Computed values

When CNb4Ti3 (C2/m) is calculated with r2SCAN+rVV10, the formation energy is -0.22 eV/atom.

When BeCFLiO3 (Cc) is calculated with DFT-HSE06, the formation energy is -2.31 eV/atom.

When GdPPd (P6_3/mmc) is calculated with DFT-r2SCAN, the formation energy is -1.35 eV/atom.

We ran DFT-PBEsol on CrCsFeP2 (I-4m2) and found that its formation energy is -0.46 eV/atom.

When As3Sr2Zn2 (C2/m) is calculated with DFT-r2SCAN, the formation energy is -0.95 eV/atom.

When Ca2IP (R-3m) is calculated with r2SCAN+rVV10, the formation energy is -1.65 eV/atom.

When RbBe2(BO3)F2 (R32) is calculated with DFT-r2SCAN, the formation energy is -3.04 eV/atom.

We ran DFT-r2SCAN on Fe6HfSc2 (I4_1/amd) and found that its formation energy is -0.21 eV/atom.